Formula  Space group  System  Theory  Resistivity at 300 K of a square wire 8 nm wide in r2SCAN, with any correction for spin-orbit coupling [μΩ cm]
AlRh4Zn3  Im-3m, #229  spin-orbit: if heavy  DFT (r2SCAN)  16.9
BaNa2O  P4/nmm, #129  spin-orbit: if heavy  DFT (r2SCAN)  24.6
Ag2Si2Sr  I4/mmm, #139  spin-orbit: if heavy  DFT (r2SCAN)  21.8
MoTcV2  Fm-3m, #225  spin-orbit: if heavy  DFT (r2SCAN)  15.2
NbZn2Ga  P4/mmm  spin-orbit: if heavy  DFT (r2SCAN)  27.6
Al2Ni3Zn  P-3m1, #164  spin-orbit: if heavy  DFT (r2SCAN)  14.9
BSc2Se  P6_3/mmc, #194  spin-orbit: if heavy  DFT (r2SCAN)  52.0
OZr2  Pnnm, #58  spin-orbit: if heavy  DFT (r2SCAN)  42.0